Calculations on the (100) surface of t-hafnium oxide (7.2 Å film) with DFT (LDA) (remark: doubtful: it includes the strain energy of another functional's geometry) yield a γ_surf of 1.45 J m-2.

With DFT-PBEsol, we obtain for a Ta dopant on a Ti site (Ta_Ti) (site 3 of 4) in ZrTiSi2 (Pm) (25% Ta) (remark: doubtful: the average over energy may be far from the value at the Fermi level itself, and can even change the other way) an average DOS within approximately ±0.4 eV of the Fermi level of 0.375 states/eV per atom.

With DFT-PBE, we obtain for a C dopant on a N site (C_N) (site 2 of 3) in Sc4InN5 (R-3m) (20% C) an a of 3.231 Å, a lattice parameter c of 39.98 Å, an average distance from the impurity site to the 6 nearest atoms of 2.345 Å and a relative change in mean atomic volume of 2.300 %.

Calculations on the (11-20) surface of GaN (R-3m) (9.4 Å film) with PBE+D3(BJ) yield an EA of 3.62 eV. In the lab, GaN (P63mc) shows an electron affinity of 4.06 eV (approximate).

With PET-OMAD-S (machine-learned potential), we obtain for the (010) surface of HfWO4 (Cmmm) (3.5 Å film) a γ_surf of 1.28 J m-2.

Calculations on a N dopant on an O site (N_O) (site 1 of 2) in GeSiO4 (C2221) (12.5% N) with DFT-PBE yield a total spin moment m_s of the cell of 1 μB and a highest spin moment of any atom of 0.562 μB.

With DFT-PBEsol, we obtain for the (100) surface of W2Mo3 (C2/m) (6.4 Å film) an average DOS within approximately ±0.2 eV of the Fermi level of 1.044 states/eV per atom.

Calculations on a Ga dopant on an In site (Ga_In) in AlIn (R-3m) (1 in 16) with SevenNet-0 (machine-learned potential) yield a substitution energy of -0.25 eV.

Calculations on TaMo4 (I4/m) with PET-OMAD-S (machine-learned potential) yield an atomic volume of 15.7 A^3/atom.

Calculations on NbSi3C4 (P3m1) with DFT-r2SCAN yield an a of 3.148 Å and a lattice parameter c of 10.59 Å.

With LDA (VWN), we obtain for manganese sulfide (MnS) (Fm-3m) (remark: not the ground state) a magnetic moment per atom of 2.00 μB/atom.

With MACE-MPA-0 (machine-learned potential), we obtain for the (11-20) surface of PbSnSSe (R3m) (4.2 Å film) a γ_surf of 0.11 J m-2.

Calculations on the (001) surface of Al2SiO5 (Cmcm) (4.5 Å film) with DFT-PBEsol yield a γ_surf of 1.91 J m-2.

Calculations on a neutral Ge vacancy (V_Ge) (site 4 of 4) in Ge7Si3 (Imm2) (30-atom cell) with DFT-PBEsol yield a computed occupied-unoccupied gap of 0.000 eV.

Calculations on CaPbMo2O8 (I-4) with r2SCANh yield a computed max. energy gap near E_F of 3.749 eV and a computed occupied-unoccupied gap of 3.749 eV.

With DFT-r2SCAN, we obtain for a B dopant on a N site (B_N) (next to 3 Hf and 3 Nb) in Hf3ZrNb4N8 (P-6m2) (1 in 16) a substitution energy of 2.07 eV.

With SevenNet-0 (machine-learned potential), we obtain for RbSrAu10 (P6/mmm) a θ_D from elastic constants of 136.8 K.

Calculations on a nanosheet of Ge2AsP with DFT-PBE yield a formation energy of -0.03 eV/atom.

Calculations on the (110) surface of L10 MgIn (9.1 Å film) with DFT-PBEsol yield a ⟨d_NN⟩ of 3.147 Å, a z_max − z_min of the slab's atomic positions of 6.999 Å and a minimum nearest-neighbour distance of 3.147 Å.

With DFT-PBEsol, we obtain for the (001) surface of yttrium nitride (YN) (Fm-3m) (9.6 Å film) an EA of 3.07 eV.

With PBE+D3(BJ), we obtain for a nanosheet of HfSn4S10 (C2/m) (2 layers) (remark: doubtful: the k-mesh, or the interpolation on it, may be too coarse) an EA of 5.55 eV.

Calculations on the (10-10) surface of wurtzite GaAs (P63mc) (6.9 Å film) with DFT-PBEsol yield an ionization potential (IP) of 4.94 eV. Measurements on GaAs (F-43m) find an ionisation energy of 5.5 eV (photoemission threshold).

Calculations on a nanosheet of SnGeBi4S8 (C2/m) (1 layer) with DFT-HSE06 yield an ionization potential (IP) of 6.40 eV.

Calculations on the (110) surface of PbSnTe2 (P4/mmm) (9.5 Å film) with LAK yield an EA of 3.61 eV.

Calculations on the (11-20) surface of PtAg (P-6m2) (7.0 Å film) with DFT-PBE yield a work function of 4.50 eV.

With DFT-PBEsol, we obtain for Y3CdGaS7 (P63) an atomic volume of 20.5 A^3/atom.

With DFT-PBEsol, we obtain for a Co dopant on a Ru site (Co_Ru) in Ru2Ni (P-3m1) (25% Co) an a of 2.600 Å, a lattice parameter c of 6.197 Å, an average distance from the impurity site to the 12 nearest atoms of 2.545 Å and a relative change in mean atomic volume of -3.807 %.

With DFT-PBE, we obtain for a neutral Ge vacancy (V_Ge) in scheelite-type zirconium germanate (24-atom cell, from the pure elements) (remark: doubtful: it includes the strain energy of another functional's geometry) a formation energy of 10.58 eV.

Calculations on the (110) surface of zinc-blende aluminum arsenide (6.1 Å film) with DFT (LDA) yield an EA of 5.24 eV. Experimentally, AlAs (F-43m) has an electron affinity of 3.5 eV (approximate value).

With DFT-PBE, we obtain for Pb4SnSe3Te2 (R3m) an atomic volume of 31.7 A^3/atom.

Calculations on Nb substituting for Mo in WMoSSe3 (P3m1) (1 in 4) with PBE+D3(BJ) yield an a of 3.273 Å, a lattice parameter c of 12.45 Å, an average distance from the impurity site to the 6 nearest atoms of 2.502 Å and a relative change in mean atomic volume of 0.499 %.

Calculations on the (11-20) surface of wurtzite beryllium telluride (8.0 Å film) with DFT-PBE yield an ionization potential (IP) of 5.55 eV.